First-principles data

S substituting for Al at the coincidence interface of NiAl(110) with two sheets of graphene, one solute atom per 1.04 nm², matched at 9:20 surface cells, rotated by 30°, graphene strained by 0.8% and -1.2% by rev-vdW-DF2 (remark: the same calculation in r2SCAN missed its lab check; an idealized interface, with no sites tried inside the graphene) => ΔW$_{sep}$ per solute atom (Rice-Wang), solute on the NiAl fracture surface, negative for embrittlement -0.03 eV